We ran BLYP+D3 on tetragonal SnMgNa2S4 [#121] and found that its E_f is -1.3 eV atom⁻¹. When orthorhombic AgCs2Cl [#63] is calculated with GAM, the E_f is -0.9 eV atom⁻¹.